DFT results

PBEsol ΔSCF on r2SCAN+rVV10 geometries predicts that a Ti atom (bonded to 4 O, and to 2 Si of the surface) of intact adsorbed Ti(OiPr)4 on bare, unpassivated (001) surface of the C54 polymorph of TiSi2 (surface concentration Γ = 0.64 nm⁻²) (remark: its lab check passed, but had no case like this; the thin slab distorts; the surface is metastable, as it has a lower form; its calibration, in a metal, may not carry over; less sure for a transition metal in a compound) has a binding energy of the Ti 2p3/2 photoemission line (zero at the Fermi level, calibrated using one measured line) of 455.23 eV.
PBEsol ΔSCF on r2SCAN+rVV10 geometries predicts that a surface Ti atom (bonded to 5 N, and to C of the adsorbate; level with the adsorbate-free surface's top heavy atom; one of 2 alike) beside reacted NiCp2 (split into C5H5Ni (on N) and C5H5 (on Ti)) on pristine TiN (100) facet (surface concentration Γ = 0.86 nm⁻²) (remark: its lab check passed, but had no case like this; its calibration, in a metal, may not carry over; other products may be lower) has a binding energy of the Ti 2p3/2 photoemission line (zero at the Fermi level, calibrated using one measured line) of 454.93 eV.